According to PBEsol, monoclinic ScInCrF<sub>6</sub> (C2, No. 5) has an elastic Debye temperature θ<sub>D</sub> of 209.2 K.

According to rev-vdW-DF2, the (11-20) surface of Pd3AuSn6 (R-3m) (8.8 Å film) (remark: doubtful) has an electronic density of states near the Fermi level (within about 0.2 eV) of 0.448 states/eV per atom.

At the HSE06 level, a Sn atom occupying a Sb lattice site (site 5 of 5) in triclinic Ga<sub>5</sub>AlPSb<sub>5</sub> (P1, No. 1) (1/10 substitution) shows a theoretical energy gap between occupied and unoccupied states of 0.000 eV.

At the HSEsol level, orthorhombic NiCuAl (Cmcm, No. 63) shows a theoretical band gap of 0.00 eV.

According to r2SCAN, a Si atom occupying an Al lattice site (site 2 of 6) in trigonal AgCu<sub>3</sub>Al<sub>6</sub> (P3m1, No. 156) (1/18 substitution) has a ΔE<sub>sub</sub> of 1.00 eV.

At the MACE-MPA-0 (machine-learned potential) level, Fe substituting for Zn (next to 3 Se and 1 Te) in Zn5Se4Te (Cm) (1 in 15) shows a ΔE<sub>sub</sub> of 1.57 eV.

At the rVV10 level, a sheet of ZnMoO4 (C2/c) (1 layer) shows a cleavage energy of 0.43 J/m2.

At the AM05 level, monoclinic La<sub>2</sub>NiAu<sub>2</sub> (C2/m, No. 12) shows an electronic density of states near the Fermi level (within about 0.2 eV) of 0.594 states/eV per atom.

At the HSE06 level, a neutral Pt vacancy in K2PtTe2 (C2/m) (35-atom cell) shows a theoretical largest spacing between adjacent energy levels near the Fermi level of 1.031 eV and a theoretical energy gap between occupied and unoccupied states of 0.362 eV.

According to r2SCAN, the orthorhombic NbV<sub>2</sub>C (010) surface (Cmcm, No. 63) (slab thickness = 4.4 Å) has a workfunction of 3.86 eV.

According to PBEsol, a (110)-oriented slab of barium vanadium sulfide (BaVS<sub>3</sub>) (thickness ≈ 11 Å, O substituted for the outermost S) has a workfunction of 3.16 eV.

According to HISS, a neutral B vacancy defect (site 1 of 2) in monoclinic Ca<sub>4</sub>PrB<sub>3</sub>O<sub>10</sub> (Cm, No. 8) (36-atom supercell) (remark: doubtful) has a theoretical largest spacing between adjacent energy levels near the Fermi level of 2.153 eV.

According to SevenNet-l3i5 (machine-learned potential), La4PSe2S (I4/mmm) has a mean atomic volume of 27.6 Å^3/atom.

At the PBEsol level, orthorhombic PdNi<sub>2</sub>B (Cmcm, No. 63) shows a formation energy per atom of -0.26 eV/atom.

At the TASK level, a Mg atom occupying an Al lattice site (site 3 of 3) in orthorhombic ordered In<sub>0.25</sub>Al<sub>0.75</sub>P<sub>0.25</sub>As<sub>0.75</sub> (Pmm2, No. 25) (1/12 substitution) shows a theoretical largest spacing between adjacent energy levels near the Fermi level of 2.225 eV and a theoretical energy gap between occupied and unoccupied states of 0.000 eV.

At the r2SCAN level, neutral interstitial O in hexagonal FrYO<sub>2</sub> (P6<sub>3</sub>/mmc, No. 194) (32-atom host supercell, chemical potentials taken from the elemental phases) shows an E<sub>form</sub> of 2.18 eV.

At the PBEsol level, the (100) surface of HfVO4 (C2/m) (6.0 Å film) shows a maximum atom-resolved spin moment of 0.761 Bohr magnetons.

According to r2SCAN+D3(BJ), triclinic Ag<sub>2</sub>CdGeTeS<sub>3</sub> (P1, No. 1) (remark: doubtful: it includes the strain energy of another functional's geometry) has a formation energy per atom of -0.38 eV/atom.

According to rVV10, a Se atom occupying a Te lattice site (site 5 of 5) in monoclinic La<sub>2</sub>Te<sub>5</sub> (P2<sub>1</sub>/m, No. 11) (1/20 substitution) (remark: doubtful: it relaxed to a cell whose proportions differ from the given one's by over 8%) has an electronic density of states near the Fermi level (within about 0.4 eV) of 0.272 states/eV per atom.

According to vdW-DF-C09, cubic Ca<sub>6</sub>TiO<sub>8</sub> (Fm-3m, No. 225) (remark: doubtful: it includes the strain energy of another functional's geometry) has a formation energy per atom of -3.46 eV/atom.

At the r2SCAN level, Co substituting for Ni in FeNiAu2 (P4mm) (1 in 8) (remark: doubtful: it relaxed to a cell whose proportions differ from the given one's by over 8%) shows an electronic density of states near the Fermi level (within about 0.4 eV) of 0.531 states/eV per atom, a spin polarisation near the Fermi level of -51.32 %, a total magnetization of the cell of 32.93 Bohr magnetons and a maximum atom-resolved spin moment of 3.260 Bohr magnetons.

At the PBEsol level, orthorhombic La<sub>3</sub>InGa (Fmmm, No. 69) shows a mean atomic volume of 28.8 Å^3/atom.

According to r2SCAN, the cubic ZrIrPdAl (110) surface (F-43m, No. 216) (slab thickness = 9.0 Å) has a workfunction of 4.12 eV.

According to WC, the orthorhombic Sr<sub>2</sub>PtH<sub>6</sub> (110) surface (Cmce, No. 64) (slab thickness = 10.3 Å) has a theoretical band gap of 1.97 eV.